According to HSE06 on r2SCAN geometries, a Zn atom (bonded to 4 O; 3.73 Å from the defect) at an O vacancy (charge 0; the missing O was bonded to 2 In and 1 Ga; nearest metals In at 2.4 Å, In at 2.5 Å, Ga at 3.1 Å, Ga at 3.4 Å and In at 3.5 Å) in amorphous InGaZnO4 of low density (5.24 g/cm³) (remark: such values missed their lab check; a learned potential made the glass) has a QCC C_Q for Zn-67 of 29.7 MHz. According to r2SCAN, a Zn atom (bonded to 4 O; 3.16 Å from the defect) at interstitial H (charge -1; as a hydroxyl; nearest metals Ga at 2.3 Å, Ga at 2.5 Å, Ga at 2.6 Å, Zn at 3.1 Å and Zn at 3.1 Å) in amorphous Ga-Zn mixed oxide with a molar Ga-to-Zn ratio of 1:2 (remark: such values missed their lab check; a learned potential made the glass; metals trap two of the electrons, and in HSE06 such forms are almost never as stable as charge +1) has a QCC C_Q for Zn-67 of 19.2 MHz and a η_Q of 0.60. According to r2SCAN, a Zn atom (bonded to 5 O; 3.05 Å from the defect) at interstitial H (charge +1; as a hydroxyl; nearest metals Zn at 2.2 Å, Zn at 2.3 Å, In at 2.7 Å, In at 2.8 Å and Zn at 2.9 Å) in amorphous In-Zn mixed oxide with a molar In-to-Zn ratio of 1:3 (remark: such values missed their lab check; a learned potential made the glass; the sign means little, as η is near 1) has a QCC C_Q for Zn-67 of 27.6 MHz and a η_Q of 0.97. At the r2SCAN level, a Zn atom (bonded to 4 O at 1.92 to 2.13 Å) in amorphous In-Ga-Zn oxide (In:Ga:Zn = 2:1:1) (defect-free, quenched sample 6) (remark: such values missed their lab check; a learned potential made the glass; the sign means little, as η is near 1) shows a QCC C_Q for Zn-67 of 26.7 MHz and a η_Q of 0.98. At the HSE06 on r2SCAN geometries level, a Zn atom (bonded to 4 O; 3.21 Å from the defect) at an O vacancy (charge +2; the missing O was bonded to 3 In and 1 Zn; nearest metals In at 2.4 Å, In at 2.4 Å, In at 2.5 Å, Zn at 2.5 Å and Zn at 3.2 Å) in In-Ga-Zn oxide (amorphous, 4:1:1 metal atomic ratio) (remark: such values missed their lab check; a learned potential made the glass) shows a QCC C_Q for Zn-67 of -14.2 MHz. According to r2SCAN, a Zn atom (bonded to 4 O; to 5 O without the defect; 3.09 Å from the defect) at interstitial H (charge +1; as a hydroxyl; nearest metals Zn at 2.4 Å, Zn at 2.4 Å, Zn at 2.6 Å, Zn at 2.8 Å and Zn at 2.8 Å) in amorphous Ga-Zn mixed oxide with a molar Ga-to-Zn ratio of 1:5 (remark: such values missed their lab check; a learned potential made the glass; includes a lasting rearrangement of the glass; the sign means little, as η is near 1) has a QCC C_Q for Zn-67 of -20.7 MHz and a η_Q of 0.93. At the r2SCAN with semicore states level, a Zn atom (bonded to 4 O at 1.95 to 1.98 Å) in amorphous In-Zn mixed oxide with a molar In-to-Zn ratio of 1:2 (melt-quench model no. 2, without defects) (remark: such values missed their lab check; a learned potential made the glass) shows a QCC C_Q for Zn-67 of 31.3 MHz. According to LAK on r2SCAN geometries, a Zn atom (bonded to 5 O; to 4 O without the defect; 2.30 Å from the defect) at interstitial H (charge +1; as a hydroxyl; nearest metals Zn at 2.3 Å, Zn at 2.5 Å, Zn at 2.5 Å, In at 2.6 Å and Ga at 2.7 Å) in In-Ga-Zn oxide (amorphous, 1:1:4 metal atomic ratio) (remark: such values missed their lab check; a learned potential made the glass) has a QCC C_Q for Zn-67 of 14.3 MHz. At the r2SCAN level, a Zn atom (bonded to 4 O; 3.82 Å from the defect) at an O vacancy (charge 0; the missing O was bonded to 2 In, 1 Ga and 1 Zn; nearest metals In at 1.5 Å, In at 1.7 Å, Ga at 2.3 Å, Zn at 2.9 Å and Ga at 3.4 Å) in In-Ga-Zn oxide (amorphous, 3:1:2 metal atomic ratio) (remark: such values missed their lab check; a learned potential made the glass; includes a lasting rearrangement of the glass) shows a QCC C_Q for Zn-67 of -20.7 MHz and a η_Q of 0.70.